formula  space group  system  theory  remark  result  lab value
hexagonal Mo$_3$Se$_4$  P6$_3$/m  -  DFT (r2SCAN)  -  calculated E$_{gap}$ 0.00 eV  Mo3Se4 (Chevrel phase, R-3): band gap = 0 eV (a metal, no gap)
KZn₄As₃  P4/mmm  -  DFT (r2SCAN)  -  density 5.01 g/cm³; cohesive energy (E$_{coh}$) 2.30 eV/atom  -
CsNaCdTe2  Cccm  -  HSEsol  -  volume 36.4 Å3/atom  -
hexagonal Li$_2$NbVO$_4$  P6$_3$/mmc  -  DFT (r2SCAN)  -  E$_f$ -2.58 eV/atom  -
rhombohedral GaCrV$_2$O$_6$  R3  -  r²SCAN+U  -  largest site-resolved magnetic moment 2.36 μB; spontaneous magnetization 0.12 T; magnetic energy difference ΔE = E$_{other}$ − E$_{FM}$ (lowest-energy other order) -17 meV per magnetic atom  -
half-Heusler LaPdBi  -  -  hybrid DFT (HSE06)  -  calculated minimum direct energy gap 0.85 eV  -
orthorhombic CsPuO$_4$  Pmmm  -  PET-OMat, harmonic (on a structure that the potential relaxed and DFT didn't)  -  lowest zone-center optical phonon frequency (MLIP, imaginary shown as negative) -15 cm⁻¹; MLIP highest zone-center phonon frequency without the non-analytical correction 842 cm⁻¹; phonon ω$_{min}$ over cell-doubling q (ML potential, < 0 if imaginary) -314 cm⁻¹; largest imaginary phonon frequency from a machine-learning potential (given as negative, 0 if none) -314 cm⁻¹; highest phonon wavenumber calculated with a machine-learning force field 842 cm⁻¹  -
MgAl2Te4  I-4  -  hybrid DFT (HSE06)  -  calculated minimum direct energy gap 2.98 eV  -
Ag2PtCl6  R-3  -  r²SCAN+rVV10  -  density 5.20 g/cm³; energy above the lowest-energy combination of other phases -64 meV atom⁻¹; cohesive energy (E$_{coh}$) 2.95 eV/atom  -
tetragonal Lu$_4$O$_5$I$_2$  P$\bar{4}$m2  -  DFT (r2SCAN)  -  volume 19.3 Å3/atom  -
monoclinic BeB$_2$O$_4$  Pc  -  a learned potential, which relaxed it where DFT didn't  -  equilibrium volume predicted by a machine-learned interatomic potential 8.18 Å3/atom; formation energy ΔE$_f$ predicted by a machine-learned interatomic potential (MLIP) for its own relaxed structure -2.689 eV/atom; energy above the convex hull after relaxation with a machine-learned potential alone 142 meV atom⁻¹  -
tetragonal TiZn  P4/mmm  -  DFT (r2SCAN)  -  elastic shear modulus 68 GPa; modulus of elasticity in tension 171 GPa  -
tetragonal W$_4$CoB  I422  (101) slab  DFT (r2SCAN)  -  γ$_{surf}$ 3.38 J/m^2  -
rhombohedral NaAlS$_2$  R$\bar{3}$m  -  DD-RSH-CAM  -  calculated bandgap difference (lowest direct − fundamental, DD-RSH-CAM) 0.55 eV  -
tetragonal double perovskite Sr₂CdWO₆  I4/m, No. 87  -  r²SCANh  -  volume 13.6 Å3/atom  -
tetragonal ZrZnAl$_2$  P4/mmm  -  r²SCAN, harmonic  -  frequency of the lowest-lying optic mode at the Brillouin-zone centre (r²SCAN, imaginary taken as negative) 138 cm⁻¹; highest optical phonon frequency at the Gamma point calculated with r2SCAN without LO/TO splitting 335 cm⁻¹; r2SCAN minimum phonon frequency ω$_{min}$ over cell-doubling modes (< 0 if imaginary) 104 cm⁻¹; largest-magnitude imaginary frequency in the r2SCAN phonon spectrum (shown as negative, 0 if none) 0 cm⁻¹; highest phonon frequency calculated with r2SCAN 363 cm⁻¹; average phonon frequency (r2SCAN) 215 cm⁻¹  -
Tl2CuVCl6  P-3m1  -  r²SCAN+U+rVV10  -  E$_f$ -1.20 eV/atom  -
triclinic YZrI$_6$  P$\bar{1}$  -  r²SCAN+rVV10  -  density 4.94 g/cm³; energy above the lowest-energy combination of other phases 29 meV atom⁻¹; cohesive energy (E$_{coh}$) 3.72 eV/atom  -
trigonal KAlSi$_3$O$_8$  P3  -  DFT (r2SCAN)  -  volume 14.5 Å3/atom  -
melanothallite (Cu$_2$OCl$_2$)  -  -  r²SCAN+rVV10  -  largest site-resolved magnetic moment 0.57 μB; spontaneous magnetization 0.00 T; magnetic energy difference ΔE = E$_{other}$ − E$_{FM}$ (lowest-energy other order) -22 meV per magnetic atom  ordered moment = 0.64 μB (for Cu, powder neutron diffraction)
trigonal He$_2$MoS$_2$  P3m1  -  r²SCAN+rVV10  -  volume 20.0 Å3/atom  -
cubic VNi$_2$Be  Fm$\bar{3}$m  -  DFT (r2SCAN)  -  E$_f$ -0.22 eV/atom  -
cubic Ti$_6$TlSb  Pm$\bar{3}$  -  DFT (r2SCAN)  the magnetic order is undecided  largest site-resolved magnetic moment 0.80 μB; spontaneous magnetization 0.54 T; spin polarization ratio at the Fermi energy (absolute value) 10 %; magnetic energy difference ΔE = E$_{other}$ − E$_{FM}$ (lowest-energy other order) 3 meV per magnetic atom  -
cubic Ti$_6$InAlN$_2$  Fm$\bar{3}$m  -  DFT (r2SCAN)  -  net magnetization 0.00 μ_B/atom  -
tetragonal SrIrSn$_3$  I4mm  -  DFT-PBE  -  net magnetization 0.00 μ_B/atom  -
cubic Ce$_3$S$_4$  I$\bar{4}$3d  -  DFT-PBE  -  E$_f$ -2.04 eV/atom  formation enthalpy = -397 kcal/mol (298 K)
orthorhombic CsMgIrF$_6$  Imma  gap: HSE06, wavelength: 589, thickness: 500  r²SCAN with independent particles and HSE06's gap, at 589 nm  -  n at 589 nm (for ħω < direct E$_g$) 1.59; refractive-index anisotropy Δn at 589 nm (when below the direct energy gap) 0.081  -
monoclinic Hf$_5$N$_4$S$_4$  P2/m  -  hybrid DFT (HSE06)  -  calculated E$_{gap}$ 1.46 eV  -
LiSr2RhH4  I4/mmm  -  DFT (r2SCAN)  -  density 4.27 g/cm³; energy above the lowest-energy combination of other phases 42 meV atom⁻¹; cohesive energy (E$_{coh}$) 3.01 eV/atom; DOS at the Fermi level 0.29 per eV per atom  -
monoclinic K$_2$NaSbS$_3$  Cc  -  DFT (r2SCAN)  -  density 2.70 g/cm³; energy above the lowest-energy combination of other phases 25 meV atom⁻¹; cohesive energy (E$_{coh}$) 3.13 eV/atom  -
MgO  F-43m  -  DFT (r2SCAN)  -  calculated minimum direct energy gap 4.34 eV  MgO (cubic, Fm-3m): band gap = 7.5 eV
triclinic Ba$_2$LaReO$_6$  P$\bar{1}$  -  DFT (r2SCAN)  -  volume 15.8 Å3/atom  -